{"compound": "K2NiO2", "space_group": "I4/mmm", "system": "(110) surface, 8.3 Å film", "method": "DFT-HSE06", "conduction band minimum below the vacuum level [eV]": 1.3}
{"compound": "Cs2PdHgCl6", "space_group": "I4/mmm", "system": "(1 0 0) face, slab thickness = 14.8 Å", "method": "DFT-HSE06", "conduction band minimum below the vacuum level [eV]": 4.3}